reaction Al(CH3)3* → Al(CH3)2* + CH3* on Al/Ni-terminated NiAl(110) precovered with 3.0 (EtCp) per nm², cell cross-section 1.64 nm^2 by optB88-vdW//rev-vdW-DF2 (remark: this method puts whole depositions too far uphill; it may split as it lands) → reaction energy (each species adsorbed separately) 0.73 eV
4H-silicon carbide, complex of vanadium substituting for Si and antisite Si on the C sublattice, 4H polytype, charge 0, spin 1/2, on the quasi-cubic site of C and the quasi-cubic site of Si, about C1 symmetry, nucleus: C with 3 Si at 1.85 to 1.86 Å and 1 V at 1.99 Å, 1.99 Å from the atom with the most spin by HSE06 → isotropic ¹³C hyperfine coupling a -13.2 MHz, axial ¹³C hyperfine coupling b (A∥ = a + 2b) 2.74 MHz, net spin on the atom (in its Voronoi cell) 0.012 electrons, net s spin on the atom (in its PAW sphere) -0.002 electrons, net p spin on the atom (in its PAW sphere) -0.002 electrons
water-induced Si–O bond scission in aqueous SiF₃-OSiH₃ (a molecular model of SiO₂), 1 extra explicit H2O, pure water, associative mechanism by ωB97M-V/C-PCM//B3LYP-D4 (remark: this method missed its lab check) → Gibbs energy barrier at 25 °C (largest rise from the reactants or any minimum reached first) 62.1 kJ/mol, log10 of the Eyring rate per bond in s⁻¹ (25 °C, in pure water) 1.9
titanium-doped InP (F-43m) with a dopant concentration of 6.1×10²⁰ atoms/cm³ (3.12% of the indium replaced), neutral dopants repeated periodically, r2SCAN-rVV10 lattice constants of the undoped host, site symmetry -42m, SOC neglected by TASK on r2SCAN geometries (remark: not checked against measurements; another form is close in energy, and other methods may prefer it) → mean energy of the second-lowest minority-spin Ti d level in the conduction band (above the valence band edge) 2.79 eV, bottom of the second-lowest minority-spin Ti d level in the conduction band (above the valence band edge) 2.53 eV, top of the second-lowest minority-spin Ti d level in the conduction band (above the valence band edge) 3.08 eV, filling of the second-lowest minority-spin Ti d level in the conduction band 0.0 %, share on Ti of the second-lowest minority-spin Ti d level in the conduction band 44 %
gaseous Co(SiH3)(CO)4, name: tetracarbonyl(silyl)cobalt by G0W0@ωB97X-D3(BJ)//ωB97X-D3(BJ) (remark: not checked against measurements) → binding energy of occupied level 13 (counted from the highest, with levels of like energy grouped) 20.0 eV, binding energy of occupied level 14 (counted from the highest, with levels of like energy grouped) 35.2 eV
amorphous Al₂O₃ on an amorphous InGaZnO₄ substrate, O atom (bonded to 3 Al at 1.75 to 1.89 Å; 2.7 Å from the defect's centre; 2.6 Å into the amorphous Al2O3 from the interface) at an O vacancy with 2 N in place of 2 O beside it (charge +2; 0.6 Å into the amorphous Al2O3 from the interface) in a stack by HSE06 ΔSCF (remark: atoms' shifts narrowly missed their lab check; one small model of the interface; includes a wider rearrangement of the stack; an unsure alignment; atoms move off their sites) → core-level O 1s binding-energy shift (relative to the same atom without the defect) 0.34 eV
interstitial O near the a-Al₂O₃/a-InGa₃Zn₂O₈ interface, 4.4 Å into amorphous InGa₃Zn₂O₈ from interface 1, bonded to 1 In + 2 O at charge +2 and to 1 Ga + 1 In + 1 Zn at charge -2 by HSE06 (remark: one site in one model; its depth differs with its charge) → net spin moment (charge state +2) 0.00 μB, length of the O atom's shortest bond, to O (charge state +2) 1.392 Å, intrinsic atomic orbital (IAO) charge of the O atom (charge state +2) -0.01 e
beta-gallium oxide, complex of interstitial O and In substituting for Ga, charge -2, on the O site with 3 Ga at 1.84 to 1.94 Å and the Ga site with 6 O at 1.94 to 2.07 Å, atom: O with 2 Ga at 1.93 to 1.95 Å, 1 In at 2.16 Å and 2 O at 2.40 to 2.46 Å, part of the defect by r2SCAN ΔSCF (remark: such values missed their lab check) → core-level O 1s binding-energy shift (relative to the mean over O's sites in the perfect crystal) -2.41 eV, initial-state part of the O 1s shift (relative to the mean over O's sites in the perfect crystal) -2.16 eV, final-state (screening) part of the O 1s shift (relative to the mean over O's sites in the perfect crystal) -0.25 eV
solid C10H20ClN2Sb (SMILES CC(C)(C)[N]1C=C[N](C(C)(C)C)[Sb]1[Cl]), molecular crystal, space group Pbca, 8 formula units per primitive cell by rev-vdW-DF2 (remark: this method missed its lab check on differences between like compounds; probably too high, as the crystal has no thermal expansion or disorder; the crystal's bond lengths may be wrong, to judge by measurements) → sublimation entropy at 298 K and 1 bar 213 J/(mol K)
CHOH adsorbed on Ru(0001) precovered with trimethylenemethane at 2.9 per nm², 1.02 nm² cell, tmm: trimethylenemethane by rev-vdW-DF2 (remark: this method missed its lab check on clean surfaces; an adsorbed state may be short-lived) → formation energy (against CH4(g), H2O(g) and H2(g)) 1.74 eV, change in adsorption energy from the clean surface (positive if weaker) 0.59 eV
gas-phase reaction SnCp2 + H2O → SnCp(OH) + CpH by transition-state theory on CCSD(T)//PBE0-D3(BJ) (remark: not checked against measurements; the barrier from the reactants' complex may be much higher) → log10 of the rate per molecule in s⁻¹ under 100 Pa of the co-reactant (200 °C) -4.6, log10 of the rate per molecule in s⁻¹ under 100 Pa of the co-reactant (300 °C) -3.5, log10 of the rate per molecule in s⁻¹ under 100 Pa of the co-reactant (400 °C) -2.7
parallel bilayer of H-WTe2 on GaS midway between AbbA BcB and AbbA CaC stacking, atomic planes listed from the bottom, A/B/C for anions, layers strained to share one in-plane unit cell by optB86b-vdW (remark: not checked against measurements; sensitive to the choice of valence shells) → energy relative to AbbA BcB stacking 8.04 meV per unit cell, interlayer spacing between the facing atomic planes 3.436 Å